First-principles data

According to hybrid DFT (HSE06), RbScO2 (P63/mmc) has a calculated band gap of 5.10 eV.
According to RPBE, filled skutterudite KRu4Sb12(1 0 0) (slab: large) has an adsorption energy of OH by RPBE of -0.12 eV, an adsorption energy of OOH by RPBE of 3.16 eV and an adsorption energy of OH less that of OOH by RPBE of -3.28 eV.